Task: estimate the OFR2 result for CoPTe(001) [P2$_1$/c, No. 14] (11.5 Å thin film).
Answer: work function 4.66 eV

Task: estimate the r²SCAN result for the (110) surface of Ti2MoAu [Fm-3m] (4.5 Å film).
Answer: work function 4.39 eV